According to HSE06 on r2SCAN geometries, a Ga atom (neighbours O at 1.85, 1.85 and 1.88 Å; nearest metal Zn at 2.69 Å; 1.95 Å from the defect) with the most spin in its sphere at an O vacancy (charge +1; the missing O was bonded to 1 In, 1 Ga and 1 Zn; nearest metals Zn at 1.9 Å, Ga at 2.0 Å, In at 2.6 Å, Ga at 2.6 Å and In at 2.9 Å) in amorphous InGaZnO4 (a-InGaZnO4) (remark: a learned potential made the glass; it may ionize in a larger cell; this form is never the stable one in HSE06) has a net s spin on the atom (in its PAW sphere) of 0.111 electrons, a net p spin on the atom (in its PAW sphere) of 0.118 electrons and a net d spin on the atom (in its PAW sphere) of 0.010 electrons.